{"formula": "monoclinic CsGaPu2Cl8", "sg": "P2/m, monoclinic", "xc": "r²SCAN+rVV10", "electron effective mass for density of states calculations [m_e]": 7.4, "conduction band effective density of states N_c at 300 K [cm^-3]": 5.1e+20, "gap to the next-higher conduction band in the same spin channel [eV]": 0.00, "absolute energy difference between the majority- and minority-spin conduction band edges [eV]": 1.62, "m_h* [m_e]": 9.3, "hole density-of-states effective mass [m_e]": 5.5}
{"formula": "monoclinic Ca2SnGeSe4", "sg": "P2/m, monoclinic", "xc": "r²SCAN+rVV10", "electron effective mass for density of states calculations [m_e]": 0.30, "conduction band effective density of states N_c at 300 K [cm^-3]": 4.2e+18, "ΔE to next CB [eV]": 0.68, "m_h* [m_e]": 0.39, "hole density-of-states effective mass [m_e]": 0.36, "effective density of states for holes at T = 300 K [cm^-3]": 5.3e+18}
{"formula": "Ag4ZnF6", "sg": "P4/mnc", "xc": "DFT (r2SCAN)", "electron effective mass for density of states calculations [m_e]": 0.46, "conduction band effective density of states N_c at 300 K [cm^-3]": 7.8e+18, "ΔE to next CB [eV]": 3.08, "m_h* [m_e]": 6.2, "hole density-of-states effective mass [m_e]": 8.3, "effective density of states for holes at T = 300 K [cm^-3]": 6e+20}
{"formula": "triclinic KTl2TiCl6", "sg": "P-1, triclinic", "xc": "r²SCAN+U+rVV10", "electron effective mass for density of states calculations [m_e]": 4.2, "conduction band effective density of states N_c at 300 K [cm^-3]": 2.1e+20, "gap to the next-higher conduction band in the same spin channel [eV]": 0.01, "absolute energy difference between the majority- and minority-spin conduction band edges [eV]": 0.59, "m_h* [m_e]": 4.6, "hole density-of-states effective mass [m_e]": 4.1}
{"formula": "α-CdP2O6", "xc": "DFT (r2SCAN)", "electron effective mass for density of states calculations [m_e]": 0.53, "conduction band effective density of states N_c at 300 K [cm^-3]": 9.7e+18, "ΔE to next CB [eV]": 0.58, "m_h* [m_e]": 5.0, "hole density-of-states effective mass [m_e]": 4.1, "effective density of states for holes at T = 300 K [cm^-3]": 2.1e+20}
{"formula": "Bi2Pt2O7 pyrochlore", "xc": "DFT (r2SCAN)", "electron effective mass for density of states calculations [m_e]": 4.3, "conduction band effective density of states N_c at 300 K [cm^-3]": 2.2e+20, "ΔE to next CB [eV]": 0.00, "m_h* [m_e]": 1.6, "hole density-of-states effective mass [m_e]": 3.5, "effective density of states for holes at T = 300 K [cm^-3]": 1.7e+20}
{"formula": "CeVI6", "sg": "P-31m", "xc": "r²SCAN+U+rVV10", "electron effective mass for density of states calculations [m_e]": 6.8, "conduction band effective density of states N_c at 300 K [cm^-3]": 4.5e+20, "gap to the next-higher conduction band in the same spin channel [eV]": 0.17, "absolute energy difference between the majority- and minority-spin conduction band edges [eV]": 0.40, "m_h* [m_e]": 5.0, "hole density-of-states effective mass [m_e]": 4.5}
{"formula": "rhombohedral CaBi2Te4", "sg": "R-3m, rhombohedral", "xc": "r²SCAN+rVV10", "electron effective mass for density of states calculations [m_e]": 0.26, "conduction band effective density of states N_c at 300 K [cm^-3]": 3.3e+18, "ΔE to next CB [eV]": 0.27, "m_h* [m_e]": 0.58, "hole density-of-states effective mass [m_e]": 0.60, "effective density of states for holes at T = 300 K [cm^-3]": 1.2e+19}